At the r²SCAN+rVV10 level, the reaction PCl2* → PCl* + Cl* (decomposition of an adsorbed fragment; the group's Cl moves to a surface Si atom that is two bonds from its site, and its P atom bonds to a surface Si atom that is two bonds from its site) at the two atoms of one dimer (Si-PCl2 and Si-Cl) on otherwise bare Si(001)-(2×1) (surface supercell of 2.36 nm²) (remark: this method missed its lab check on barriers; a bare dimer is flat rather than buckled in some state) shows an activation energy of 0.24 eV and a reverse barrier of 1.27 eV.

At the RPBE level, NiSi (Pnma) (MnP-type structure, axes b < a < c, in compression along [001], other stresses relaxed) (remark: the structure may change to another form before the highest stress; not well converged with the k-mesh, so an early peak may not be real) shows a σ$_{true}$ (compression positive) at compressive strain ε = 22% of 16.5 GPa, a σ$_{true}$ (compression positive) at compressive strain ε = 22.5% of 16.7 GPa, a σ$_{true}$ (compression positive) at compressive strain ε = 23% of 17.7 GPa, a σ$_{true}$ (compression positive) at compressive strain ε = 24% of 21.0 GPa and a σ$_{true}$ (compression positive) at compressive strain ε = 26% of 26.6 GPa.

According to DFT (r2SCAN), a hydrogen interstitial next to a fluorine-for-oxygen substitution in ordered Hf$_{0.5}$Zr$_{0.5}$O$_2$ (No. 7) (-2 charge state, polar o-phase, Hf and Zr ordered on alternate (001) planes, O site with O–Zr = 2.04–2.16 Å (×2) and O–Hf = 2.13 Å (×1)) has a Bader charge on a single O atom at 3.3 Å from the defect centre of -1.32 e, a Bader charge on a single O atom at 3.4 Å from the defect centre of -1.30 e, a Bader charge on a single O atom at 3.6 Å from the defect centre of -1.32 e, a Bader charge on a single Hf atom at 4.1 Å from the defect centre of 2.39 e, a Bader charge on a single O atom at 4.8 Å from the defect centre of -1.34 e and a Bader charge on a single O atom at 5.0 Å from the defect centre of -1.34 e.

At the r²SCAN+rVV10 level, the band of the Si-O stretch of OH bonded to Si (mixed with the motion of the slab's own bonds; the lower in wavenumber of 2 such; one mode per cell) at the reacting site after the step O-H* + Mo(NtBu)2(NMe2)2 → O-Mo(NtBu)2(NMe2)* + HNMe2 on hydroxylated α-cristobalite SiO$_2$(101) (single silanols, 4.9 OH/nm²) (simulation cell of 1.6 nm²) (remark: not checked against measurements; the product may have lower forms) shows an IR band intensity per simulation cell (electric field along the surface normal) of 32 km/mol.

According to r²SCAN with semicore states, an O atom (bonded to 1 In and 2 Ga at 1.80 to 2.08 Å) in low-density a-InGaZnO$_4$ (ρ = 5.53 g/cm³) (defect-free quenched configuration #7) (remark: such values missed their lab check; a learned potential made the glass) has a C_Q(¹⁷O) of 5.38 MHz.

At the harmonic transition-state theory on rev-vdW-DF2 level, the CH$_2$* + O* → CH* + OH* step on the (0001) surface of Ru (remark: this method missed its lab check on barriers) shows a log10(k$_f$/s⁻¹) at 200 °C, per site at unit coverages of 0.4, a log10(k$_f$/s⁻¹) at 300 °C, per site at unit coverages of 2.7, a log10(k$_f$/s⁻¹) at 400 °C, per site at unit coverages of 4.3 and a log10 of the reverse rate constant in s⁻¹ at 300 °C, per site at unit coverages of 3.8.

According to r²SCAN+rVV10, Nb6/W(110) (non-reacted adsorption configuration) (remark: this method missed its lab check) has an energy of the heaped or upright form less the flat-lying form of 1.72 eV.

At the LDA + Landauer transport level, Co substituting for Al at the (211) twin boundary in θ-CuAl2 (boundary loaded with 2.71 solute atoms per nm²) (remark: the same calculation in r2SCAN missed its lab check on pure metals' clean boundaries; may include another fault beside the boundary; what a magnetic solute adds depends strongly on the functional; the functionals differ on the solute's moment; may not be converged; its magnetic state is unsure) shows a spin-up specific resistance of 2.58 fΩ m² and a RA of the spin-down channel alone of 2.58 fΩ m².

According to ωB97M-V/SMD//B3LYP-D4, the aqueous cleavage of the Ge-O bond of GeF3-OGe(OH)3 (a cluster model of GeO2) by H2O2 (keeping its O-O bond) (3 further explicit waters, etchant at 1 mol/L, associative path) (remark: this method missed its lab check; no saddle was found, so a constrained structure stands in for it) has an electronic energy change from the separated reactants to the first transition state (forming the Ge-O bond) of -45.8 kJ/mol.

According to HISS, oxygen vacancy in amorphous gallium–zinc oxide (Ga:Zn atomic ratio 1:1) (number of atoms: 162, sample index: 1, Fermi level: CBM, reference: ½O$_2$) (remark: a learned potential made the glass; not checked against measurements) has a formation energy E^f[X^q] of the lowest-energy site, q = +2 of 3.72 eV and a formation energy E^f[X^q] of the lowest-energy site, q = 0 of 3.28 eV.

According to B2GP-PLYP-D3(BJ)//ωB97X-D3(BJ), F-atom loss on electron ionization of gaseous NbF$_2$Cl$_2$ (products: NbFCl$_2$⁺ + F + 2 e⁻) (remark: not checked against measurements) has a minimum energy thermochemically required for the reaction at 0 K of 13.70 eV.

According to DFT (r2SCAN), charge-compensated Sr-doped tetragonal ZrO$_2$ (P42/nmc) with Sr on 3.12% of cation sites and vacancies on 1.56% of O sites (Zr$_{31}$SrO$_{63}$ SQS supercell, one configuration, matched to the polar phase's (111) plane at +3% biaxial strain, own lowest-energy orientation) (remark: not checked against measurements; the tetragonal cell is distorted, and is tetragonal only on average) has a shortest lattice parameter of the pseudocubic cell of 5.174 angstrom, a median of the three pseudocubic lattice parameters of 5.191 angstrom and a longest pseudocubic lattice constant of 5.265 angstrom.